Computed values

freestanding ZrO2 membrane with (111) faces and 6 cation layers, derived from the monoclinic P21/c polymorph, bare, doped with 2 N for O and 1 O vacancy per 49 Å² cell, dopants in the middle layers | LDA on r2SCAN+rVV10 geometries (remark: not checked against measurements) | N solution energy E_sol (NH3 as source, H2O as by-product) 3.163 eV per N | absolute value of the change in the vacuum potential jump on dopant incorporation 0.00 eV
a free-standing (101) film of 6 cation layers cut from tetragonal (P42/nmc) Hf0.5Zr0.5O2, indexed on a 3.6 × 3.6 × 5.2 Å cell, Hf and Zr in alternate planes, bare, doped with 1 N for O and 1 F for O per 45 Å² cell, dopants in the outermost cation layer | r2SCAN on r2SCAN+rVV10 geometries (remark: not checked against measurements; the doped film is only metastable) | N dopant solution energy vs. HF and NH3 taken in and H2O expelled 1.071 eV per N | change in the vacuum level difference across the slab relative to the undoped slab (surface closer to the dopants minus surface farther away) -0.23 eV
a free-standing (-111) film of 6 cation layers cut from monoclinic (P21/c) HfO2, with 2 H2O taken up on each face, doped with 2 N for O and 1 O vacancy per 44 Å² cell, dopants in the second cation layer | PBEsol on r2SCAN+rVV10 geometries (remark: not checked against measurements) | N solution energy E_sol (NH3 as source, H2O as by-product) 2.939 eV per N